We ran r2SCAN+rVV10 on vacancy-compensated Ca-doped ZrO2 in the antipolar Pbca structure, 3.12% Ca on cation sites, 1.56% V_O on O sites (epitaxial constraint: polar phase (111), biaxial strain 0%, orientation of lowest energy for this phase, 1 SQS, Zr31CaO63) (remark: not checked against measurements) and found that its pseudocubic lattice parameter, shortest axis is 5.049 Å, its intermediate pseudocubic lattice constant is 5.105 Å and its longest edge of the pseudocubic cell is 5.272 Å.

When an N atom (in C6H18N3O3Zr; bonded to 2 C and Zr, and to Zr of the surface; one of 2 alike) of the adsorbed product of the step O-Zr(NMe2)3* + O3 → O-Zr(NMe2)2(NMeCH2-OOOH)* (earlier: Zr(NMe2)4 binds at O-H and loses NMe2 as HNMe2) on ZrO2(-111) (monoclinic, hydroxylated, bridging OH at 4.5 nm⁻²) (adsorbed at an areal density of 0.75/nm²) is calculated with r2SCAN on r2SCAN+rVV10 geometries (remark: the product may have lower forms), the Bader atomic charge q(N) in the electronic ground state is -1.30 e, the final-state partial charge on N from Bader analysis, including the charge of the core hole is -1.22 e, the increase in the adsorbate's Bader electron population with the core hole (an overestimate of the charge transfer) is 0.22 and the initial-state N 1s CLS range over like atoms (max − min) is 0.08 eV.